Computed values

Formula & Space group & Case & Functional & Result \\
\hline
ordered PbS$_{0.6}$Se$_{0.4}$ & Immm & - & B1WC & theoretical electronic band gap 0.8 eV \\
SrRu$_2$GeAs & I4mm & +3% biaxial strain in the (001) plane & HSE06 hybrid DFT & average volume per atom 20 A^3/atom \\